Computed values

Q: What does DFT-r2SCAN give for orthorhombic WRhYO6 (space group Pna21)?
A: The net spin moment is 0.00 μB/atom.

Task: estimate the DFT-r2SCAN result for the (10-10) surface plane of hexagonal CdAgYF6 (space group P-6) (remark: may be polar).
Answer: surface energy γ 0.70 J/m2

Q: What does DFT-r2SCAN give for tetragonal Cu8Pt (space group I4/mmm)?
A: The net spin moment is 0.00 μB/atom.

Task: estimate the DFT-PBEsol result for the (10-17) surface plane of rhombohedral Ga2Pt3Te2 (space group R-3m) (remark: perhaps lowered by a distortion).
Answer: surface energy γ 0.50 J/m2

Task: estimate the DFT-r2SCAN result for Ag20Bi3TcOF31 (space group Cm).
Answer: crystallographic density D_x 7.04 g/cc, energy above the lowest-energy combination of other phases 35 meV/atom and atomization energy per atom 3.32 eV/atom

Q: What does G0W0 with spin-orbit coupling give for Sc2GaAlTe6 (space group Pmn21)?
A: The calculated VBM–CBM gap is 1.65 eV.

Task: estimate the DFT-r2SCAN result for monoclinic WZr4C5 (space group C2/m).
Answer: formation enthalpy -0.79 eV/atom

Q: What does DFT-r2SCAN give for Cs2Li3WAs3Se (space group Pc)?
A: The average volume per atom is 27.6 Å³ per atom.

Q: What does DFT-r2SCAN give for trigonal Th2Zn6Lu2O6S7 (space group P3m1)?
A: The net spin moment is 0.00 μB/atom.

Task: estimate the RPBE result for the (100) surface of Co4GeP3 (space group P21/m).
Answer: H adsorption energy (RPBE) -0.21 eV

Task: estimate the DFT-r2SCAN result for monoclinic TaBa2N3 (space group C2/c).
Answer: formation enthalpy -1.32 eV/atom

Task: estimate the r2SCAN+U result for rhombohedral LiTaB2O6 (space group R-3).
Answer: formation enthalpy -2.81 eV/atom

Q: What does DFT-r2SCAN give for triclinic TcCdY6Si8O28 (space group P1)?
A: The formation enthalpy is -3.18 eV/atom.

Task: estimate the DFT-r2SCAN result for the (0001) surface plane of hexagonal Ga2Zn3N4 (space group P63/mmc).
Answer: E_vac − E_VBM 4.47 eV

Task: estimate the DFT-r2SCAN result for hcp elemental gadolinium.
Answer: maximum local magnetic moment 7.59 μB, saturation magnetisation μ_0M_s 2.72 T, magnitude of the spin polarisation of the Fermi-level density of states 21 % and energy change from FM to the most stable non-FM ordering 6 meV per magnetic atom
In experiments on it, the ordered moment is 6.44 μB (single crystal, for Gd, local 4f moment by spin density integration, below saturation at unstated measurement temperature, excludes conduction electron polarization, polarized neutron diffraction) and the saturation magnetisation is 2.589 T (0 K).

Q: What does HSE06+D3 give for Y2Mg2NiCuBi4 (space group R3m)?
A: The formation enthalpy is -0.61 eV/atom.